Calculated properties

We ran WC on Co2FeSi (space group Fm-3m) (+0.75% biaxial strain in the (001) plane) and found that its magnetic moment is 1.31 Bohr magnetons per atom. In the lab, unstrained Co2FeSi (Fm-3m) shows a saturation moment per atom of 1.49 μB (bulk). When vanadium diselenide (space group P6<sub>3</sub>mc) is calculated with BEEF-vdW, the magnetic moment is 0.27 Bohr magnetons per atom. When L12 Mn<sub>3</sub>Pt is calculated with WC, the magnetic moment is 2.80 Bohr magnetons per atom. When Cu3Au-type MnNi<sub>3</sub> (-1.6% equibiaxial strain in (001)) is calculated with TM, the magnetic moment is 1.27 Bohr magnetons per atom. Experimentally, unstrained MnNi3 (Pm-3m) has a saturation moment per atom of 1.015 μB (ordered, annealed 3 weeks at 470 C, extrapolated to infinite field and 0 K, specific magnetization). We ran vdW-DF-cx on Mo<sub>3</sub>Co<sub>2</sub>Ni (space group P-6m2) (fixed Mo<sub>3</sub>Ru<sub>2</sub>Ni cell) (remark: doubtful) and found that its magnetic moment is 0.18 Bohr magnetons per atom. We ran DFT (LDA) on TiNi<sub>3</sub> (space group Pm-3m) (fixed TiRh<sub>3</sub> cell) and found that its magnetic moment is 0.00 Bohr magnetons per atom. When VSeBr (space group P2<sub>1</sub>/m) (under 6 GPa pressure) is calculated with MN15-L, the magnetic moment is 0.67 Bohr magnetons per atom. When NbRhCo4 (space group F-43m) is calculated with DFT (PBEsol), the magnetic moment is 0.94 Bohr magnetons per atom. When EuOH (space group R-3m) (-4.5% biaxial strain in the (0001) plane) is calculated with optPBE-vdW, the magnetic moment is 2.00 Bohr magnetons per atom. When LiYNiSi (space group F-43m) (fixed LiYPdSi cell) is calculated with DFT (r2SCAN), the magnetic moment is 0.00 Bohr magnetons per atom. When barium iridium zinc oxide (Ba2IrZnO6) (space group Fm-3m, #225) is calculated with LDA (VWN) (remark: not the ground state), the magnetic moment is 0.24 Bohr magnetons per atom. We ran HISS on Co<sub>3</sub>Si (space group Pm-3m) (-0.75% equibiaxial strain in (111)) and found that its magnetic moment is 1.23 Bohr magnetons per atom. We ran DFT (r2SCAN) on vanadium monoselenide (space group P6<sub>3</sub>/mmc) (+2% uniaxial deformation along [0001]) (remark: not the ground state) and found that its magnetic moment is 1.50 Bohr magnetons per atom. We ran r2SCAN+rVV10 on VNiC (space group P-62m) and found that its magnetic moment is 0.18 Bohr magnetons per atom. When MnPd<sub>2</sub>Pt (space group P4/mmm) is calculated with MS-B86bl, the magnetic moment is 1.14 Bohr magnetons per atom. We ran DFT (PBEsol) on Y<sub>2</sub>MnV<sub>3</sub>Al<sub>4</sub>C<sub>2</sub> (space group Fmmm) (remark: not the ground state) and found that its magnetic moment is 0.16 Bohr magnetons per atom. We ran PBEsol+SOC on Co<sub>3</sub>PtNi<sub>2</sub> (space group P3m1) and found that its magnetic moment is 1.12 Bohr magnetons per atom. When VFe (space group P21/m) is calculated with r2SCAN+SOC (remark: not the ground state; doubtful), the magnetic moment is 0.63 Bohr magnetons per atom. Experimentally, VFe (CuZn type, Pm-3m) has a saturation moment per atom of 0.49 μB (0 K, ordered state). When MoPt2Ni (space group P4/mmm) is calculated with DFT (r2SCAN), the magnetic moment is 0.50 Bohr magnetons per atom. When V3NbC2N2 (space group Pmm2) is calculated with DFT (r2SCAN), the magnetic moment is 0.15 Bohr magnetons per atom. When Fe<sub>3</sub>GaSi<sub>2</sub> (space group P6/mmm) is calculated with AM05, the magnetic moment is 0.00 Bohr magnetons per atom. When GdIr2Ga2 (space group I4/mmm) (-2% uniaxial strain along [001]) is calculated with DFT (r2SCAN), the magnetic moment is 1.45 Bohr magnetons per atom. When MnGaGe (space group P4/nmm) (-1.6% uniaxial strain along [100]) is calculated with BEEF-vdW, the magnetic moment is 0.73 Bohr magnetons per atom. Measurements on unstrained MnGaGe (Cu2Sb type, P4/nmm) find a saturation moment per atom of 0.553 μB. We ran hybrid DFT (HSE06) on MnRh<sub>2</sub>Al<sub>3</sub> (space group P4/mmm) (+1% equibiaxial strain in (110)) and found that its magnetic moment is 0.53 Bohr magnetons per atom.